First-principles data

- In in place of one Al atom in the top plane of the Al(111) surface: RPBE on rescaled rev-vdW-DF2 geometries (remark: the same calculation in rev-vdW-DF2 missed its lab check on pure metals) substitution energy (In taken from gaseous InH3 minus 3/2 H2, Al returned to solid Al) -1.76 eV, segregation energy (from the like site 4.7 Å deep, negative if this site is favored) -0.85 eV
- one aluminum atom incorporated on the silicon sublattice of ScSi at 2.1 Å below the scandium-terminated (010) face, axes c < a < b: r2SCAN+rVV10 on rescaled rev-vdW-DF2 geometries (remark: the same calculation in rev-vdW-DF2 missed its lab check on pure metals; run without spin, though it may be magnetic) substitution energy (Al taken from solid Al, Si returned to solid Si) 0.80 eV
- δ-Ni2Si(100) slab in which one Si atom 0.6 Å below the Ni-terminated surface is replaced by As, axis convention b < a < c, As relaxes away from the substitutional site: r2SCAN+rVV10 on rescaled rev-vdW-DF2 geometries (remark: the same calculation in rev-vdW-DF2 missed its lab check on pure metals; the clean slab may be magnetic) substitution energy (As taken from gaseous AsH3 minus 3/2 H2, Si returned to solid Si) -0.99 eV
- Si-terminated IrSi(011) slab with C substituted at one Si site 1.5 Å below the surface, b < a < c setting: RPBE on rescaled rev-vdW-DF2 geometries (remark: the same calculation in rev-vdW-DF2 missed its lab check on pure metals) substitution energy (C taken from gaseous CH4 minus 2 H2, Si returned to solid Si) 4.96 eV, segregation energy (from the like site 4.5 Å deep, negative if this site is favored) -0.39 eV
- one Cu atom filling a single Si vacancy in the top atomic layer of the Si-terminated (111) facet of NiSi2: RPBE on rescaled rev-vdW-DF2 geometries (remark: the same calculation in rev-vdW-DF2 missed its lab check on pure metals) substitution energy (Cu taken from solid Cu, Si returned to solid Si) 0.43 eV, segregation energy (from the like site 4.6 Å deep, negative if this site is favored) 0.63 eV
- Ge in place of one Si atom in the top plane of the Si-terminated hexagonal MoSi2(10-11) surface: rev-vdW-DF2 (remark: this method missed its lab check on pure metals) substitution energy (Ge taken from solid Ge, Si returned to solid Si) -0.23 eV, segregation energy (from the like site 4.5 Å deep, negative if this site is favored) -0.86 eV
- N-substituted C54-TiSi2(111) (Si-terminated, one Si → N, site depth 4.4 Å), indexed with a < b < c, N off-site after relaxation: rev-vdW-DF2 (remark: this method missed its lab check on pure metals; the clean surface is partly reconstructed; metastable, as a structure with a displaced host atom lies lower) substitution energy (N taken from gaseous NH3 minus 3/2 H2, Si returned to solid Si) 2.41 eV
- one Ni atom filling a single Si vacancy in the top atomic layer of the Si-terminated (111) facet of CoSi2, nickel relaxes away from the ideal site: r2SCAN+rVV10 on rescaled rev-vdW-DF2 geometries (remark: the same calculation in rev-vdW-DF2 missed its lab check on pure metals; the thin clean slab is slightly more stable with its upper planes slid) substitution energy (Ni taken from ferromagnetic solid Ni, Si returned to solid Si) 0.48 eV, segregation energy (from the like site 6.1 Å deep, negative if this site is favored) -0.42 eV